Task: estimate the r2SCAN result for Ca8As2S5 in C2/m.
Answer: magnetic moment 0.00 μB/atom

Q: What does r2SCAN give for Mg2Cu8Li2As4S13 in I222?
A: The magnetic moment is 0.00 μB/atom.

Task: estimate the r2SCAN result for HgZn2Si3As6 in Pna21.
Answer: magnetic moment 0.00 μB/atom

Q: What does HSE06 give for Ag2CdSiS4 in Pmn21?
A: The magnetic moment is 0.00 μB/atom.

Task: estimate the r2SCAN result for Al17Co7FeGe3 in Amm2 (remark: the magnetic order is undecided).
Answer: magnetic moment 0.04 μB/atom

Q: What does r2SCAN give for YZrNbO6 in Pban?
A: The magnetic moment is 0.00 μB/atom.

Task: estimate the r2SCAN result for Ca5Ge2Se2S5 in P2_1/m.
Answer: magnetic moment 0.00 μB/atom

Q: What does r2SCAN give for KC2Sb in Cmcm?
A: The magnetic moment is 0.00 μB/atom.

Task: estimate the r2SCAN result for Cd3Sr3Si4O14 in Cm.
Answer: magnetic moment 0.00 μB/atom

Q: What does r2SCAN give for L12 Ru3Nb in Pm-3m?
A: The magnetic moment is 0.00 μB/atom.

Task: estimate the PBEsol result for LaZnSnO in P4/nmm.
Answer: magnetic moment 0.00 μB/atom

Q: What does r2SCAN+rVV10 give for Sr3Li2GeTe2 in P-3m1?
A: The magnetic moment is 0.00 μB/atom.

Task: estimate the r2SCAN result for Bi2Co2O7 in Fd-3m.
Answer: magnetic moment 0.18 μB/atom

Task: estimate the r2SCAN+rVV10 result for WO2F2 in P-1.
Answer: magnetic moment 0.00 μB/atom

Q: What does HSE06 give for PdRb2S in Cmcm?
A: The magnetic moment is 0.00 μB/atom.

Task: estimate the r2SCANh result for SnGa7Mg16Ag8PS31 in Cm.
Answer: magnetic moment 0.00 μB/atom